Calculated properties

With r²SCANh, we obtain for the cesium silver fluoride Cs₂AgF₄ (Cmce, No. 64) a spin moment at the Ag site of 0.59 Bohr magnetons.